Simulation summary

RPBE predicts that the Si adatom on Si-terminated CsCl-type OsSi(111) (ideal cut, lowest-energy termination) (remark: not checked against measurements; this ideal face wouldn't be stable in equilibrium) has an effective formation energy at 300 °C relative to the stoichiometric bulk crystal of 0.03 eV. transition-state theory on r2SCAN+rVV10 gives the reaction NH2* + APTES → C9H22NO3Si* + NH3 (APTES = (3-aminopropyl)triethoxysilane) on amorphous Si₃N₄ with surface densities of 4.3 NH₂ and 4.3 NH per nm² (1.16 nm² surface unit cell, gas-phase pressure of 10 Pa) (remark: this method missed its lab check on sticking probabilities; crowded by its periodic images; its edge-sharing tetrahedra may be unusually reactive; one patch of a glass that a learned potential made; the slab has a lower form; with estimated vibrations) a log10 of the site-normalized net reaction rate in s⁻¹ at 150 °C, with competing channels neglected of -7.3, a log10 of the site-normalized net reaction rate in s⁻¹ at 250 °C, with competing channels neglected of -6.4, a log10 of the site-normalized net reaction rate in s⁻¹ at 350 °C, with competing channels neglected of -5.8 and a log10 of the site-normalized net reaction rate in s⁻¹ at 450 °C, with competing channels neglected of -5.4. ωB97M(2) with measured sublimation enthalpies and rev-vdW-DF2's formation energy of the solid gives the reaction Ni(CH2CHCH2)Cp(g) + 2 SiH3N(CH3)2(g) → NiSi2(s) + CpH(g) + CH3CHCH2(g) + 2 HN(CH3)2(g) + H2(g) (remark: the same calculation in ωB97M-V missed its lab check) a heat of reaction at 298 K (ΔH) of -0.31 eV. r2SCAN+rVV10 gives a TiN(001)/P4mm-BaTiO₃(001)/TiN(001) capacitor under short-circuit boundary conditions (17 cation planes thick, ending in TiO2, rock-salt TiN strained to fit the film, abrupt single-domain model) (remark: not checked against measurements; the electrode is strained by up to 6.1%; carriers spilled into the film in r2SCAN+rVV10, so barriers and fields reflect a pinned band edge, not the interface) an electric field across the film thickness (negative when opposing the polarisation) of -0.6 MV/cm. harmonic transition-state theory on r2SCAN+rVV10//rev-vdW-DF2 gives the surface dissociation step CH₄* + * → CH₃* + H* on Co/Si-terminated CoSi(100) (remark: the same calculation in rev-vdW-DF2 missed its lab check on barriers; the slab's lower magnetic state isn't used) a log10(k1/s⁻¹), forward step, T = 200 °C of 5.1, a log10(k1/s⁻¹), forward step, T = 300 °C of 6.2, a log10(k1/s⁻¹), forward step, T = 400 °C of 7.0, a log10 of the reverse rate constant in s⁻¹ at 300 °C, per site at unit coverages of 8.3 and a log10 of the reaction probability per gas-surface collision at 300 °C of -4.9. r2SCAN on HSE06 geometries predicts that a substitutional Os impurity at the Si site in alpha-quartz SiO₂ in P3₂21, #154 (charge +1, spin 1/2, about C2 symmetry, nucleus: Si with 4 O at 1.59 to 1.67 Å, 3.15 Å from the atom with the most spin, mean of 2 alike) has a Voronoi spin population of the atom of 0.006 electrons. rev-vdW-DF2 gives crystalline Si₂I₆ (R-3 molecular crystal with 1 formula unit in the primitive unit cell) (remark: this method missed its lab check on differences between like compounds; probably too high, as the crystal has no thermal expansion or disorder) a Δ_subS at 298 K and 1 bar of 196 J/(mol K). rev-vdW-DF2 gives Al(CH3CH(CH2)CH3)(dmap) adsorbed on Al/Ni-terminated NiAl(110) (dmap: 1-dimethylamino-2-propoxide) (remark: this method missed its lab check) an E_form (ref. Al(s), CH₄(g), H₂O(g), NH₃(g), H₂(g)) of 3.61 eV. r2SCAN+rVV10 gives a freestanding Hf₀.₅Zr₀.₅O₂ membrane with (101) faces and 8 cation layers, derived from the polar oIII polymorph (Pca2_1) (polar axis along c, alternating Hf and Zr planes, 2 H₂O adsorbed per 37 Å² surface cell on each side) (remark: not checked against measurements; it may have no barrier to the lower form; sensitive to the arrangement of H; only metastable) a vacuum-level shift on going from the negatively to the positively polarised face of -2.99 eV and an IE shift vs. bare film (from bulk Ev, avg. of both faces) of -0.26 eV. r2SCAN+rVV10 gives (La, Ta)-codoped t-ZrO₂ (P42/nmc) with dopants on 12.5% and 12.5% of cation sites, respectively (zero external stress, random alloy modelled by one Zr₂₄La₄Ta₄O₆₄ SQS) (remark: this method missed its lab check; the tetragonal cell is distorted, and is tetragonal only on average) a mean static dielectric constant at fixed strain of 39.7, a minimum principal value of the static relative permittivity tensor at fixed strain of 25.6, an ε2^S (static, ε1^S ≤ ε2^S ≤ ε3^S, principal values) of 45.8 and a largest principal static dielectric constant at fixed strain of 47.8. HSE06 on r2SCAN+rVV10 geometries gives Sr-substituted ZnO in the rocksalt structure (Sr cation-site fraction 8.33%) (zero external stress, random alloy modelled by one Zn₄₄Sr₄O₄₈ SQS) (remark: this method missed its lab check) a calculated band gap Eg (counting any defect levels) of 2.88 eV. PBE0-D3(BJ)//ωB97X-D3(BJ) predicts that an intermediate in the gas-phase ligand-exchange reaction CuI + Al(CH₃)₃ → Cu(CH₃) + Al(CH₃)₂I (singlet spin state, old bonds retained alongside the new) (remark: not checked against measurements) has a ΔH_298 with respect to the isolated reactants of -136.9 kJ/mol. DFT (r2SCAN) predicts that Ar trapped at a vacancy of Al in RuAl in Pm-3m (remark: not checked against measurements; the small cell strains the interstitial, raising its energy; the lone vacancy reconstructs, with one Ru atom moved from its own site to a site of Al) has a common logarithm of the vacancy content per matrix atom that puts half of the Ar in Ar–vacancy complexes at 100 °C of -78.2, a common logarithm of the vacancy content per matrix atom that puts half of the Ar in Ar–vacancy complexes at 400 °C of -43.2 and a common logarithm of the vacancy content per matrix atom that puts half of the Ar in Ar–vacancy complexes at 800 °C of -27.0. ωB97X-D3(BJ) gives the gas-phase abstraction SiHCl3 + Cl → SiCl3 + HCl a new Cl–H bond length in the second product of 1.28 Å, a Mayer bond index for the Cl-H bond formed in the second product of 0.99 and a Hirshfeld (stockholder) charge on the second product's Cl atom of -0.13 e. r2SCAN+rVV10 gives one CO molecule in silicon oxycarbide (amorphous, 9 at% C, 0 at% H, model formula Si₄₂C₁₀O₆₄) (migration bottleneck of one amorphous cell, 10 Si, 1 C and 9 O in the ring, nearest atom of the unperturbed glass 2.35 Å from the centre, shortest contact C···O = 2.55 Å) (remark: the glass is a bond-switching model; for the intact gas, which may also react with the glass) a length of the activated jump of 5.7 Å, a largest net atomic displacement in the glass network on barrier crossing of 0.1 Å, an energy barrier for that single jump from its higher-energy side at coarser settings of 0.81 eV and an energy barrier for that single jump from its lower-energy side at coarser settings of 0.83 eV. r2SCAN-D4/SMD//B3LYP-D4 gives the reaction HF + SiF₃(OAs(OH)₂) → SiF₄ + As(OH)₃ in aqueous solution (pure water as a continuum only, non-dissociated solutes at 1 mol/L) (remark: checked against only a few measurements; the continuum hydrates HF too weakly) a ΔrG(25 °C) of -21.1 kJ/mol. r2SCAN+rVV10 gives MeOH adsorbed on bare rutile TiO2(110) (coverage 0.87 per nm², intact) an adsorbate net charge from Bader analysis of 0.07 e and an adsorption-induced change in vacuum level, ΔE_vac of -0.58 eV. scalar-relativistic r2SCAN predicts that the fluorine–yttrium neutral-atom pair in isolation (b = 0 trajectory on the lowest electronic state found, as a function of relative translational energy) (remark: not checked against measurements) has a minimum interatomic separation R_min in a collision at 1 eV of 1.402 Å, a minimum interatomic separation R_min in a collision at 3 eV of 1.360 Å, a minimum interatomic separation R_min in a collision at 10 eV of 1.254 Å, a minimum interatomic separation R_min in a collision at 30 eV of 1.086 Å, a minimum interatomic separation R_min in a collision at 100 eV of 0.860 Å and a minimum interatomic separation R_min in a collision at 300 eV of 0.661 Å. r2SCAN-D4//ωB97X-D3(BJ) predicts that the electron-impact fragmentation of GaFBr gas into the cation GaF⁺ and the atomic anion Br⁻ (remark: not checked against measurements) has an Eth (thermochemical, 0 K) of 8.75 eV. PBEsol + non-self-consistent spin-orbit coupling on rescaled r2SCAN geometries predicts that an unsupported Ø 0.57 nm nanowire with [100] axial orientation, made of Au in Fm-3m, #225 (6 atoms per unit cell, T = 300 K, transport along the wire axis) (remark: not checked against measurements; partly reconstructed from the ideal cut) has a ballistic conductance Gb of 3.01 G₀, a ballistic conductance per unit area of 0.933 ×10¹⁵ S/m², a ratio of ballistic conductance per cross-sectional area to that of the bulk of 1.06 and a relative conductivity σ/σ_bulk (constant-τ approximation, same τ for both) of 1.04. r2SCAN-D4//ωB97X-D3(BJ) gives the splitting of a free BiI₂ molecule into neutral BiI and I fragments (remark: not checked against measurements) a bond dissociation energy D_0 of 1.75 eV. DFT (r2SCAN) gives an O atom (neighbours Zn at 1.99 Å (which has 4 O), In at 2.07 Å (5 O), In at 2.24 Å (6 O); 2.63 Å from the defect) at interstitial H (charge -1; as H on metal; nearest metals In at 1.7 Å, In at 2.1 Å, Zn at 2.5 Å, In at 3.2 Å and In at 3.4 Å) in non-crystalline In–Ga–Zn oxide with [In]:[Ga]:[Zn] = 2:1:1 (remark: such values missed their lab check; a learned potential made the glass; usually not the lowest form at this charge; includes a lasting rearrangement of the glass) a nuclear quadrupole coupling constant C_Q of ¹⁷O of -2.78 MHz and an EFG tensor asymmetry of 0.83. r2SCAN-D4//ωB97X-D3(BJ) gives dissociative ionization of gaseous Hf(CF₃)Cl₃ into Hf(CF₃)Cl₂ + Cl⁺ + 2 e⁻ by electron impact (remark: not checked against measurements) an Eth (thermochemical, 0 K) of 18.46 eV. rev-vdW-DF2//r2SCAN+rVV10 predicts that the reaction MoCl5 → MoCl4* + Cl* (dissociative adsorption) on bare Mo(110) (1.12 nm² cell) (remark: not checked against measurements) has a reaction energy at the most stable site found, from separated reactants to product of -7.68 eV.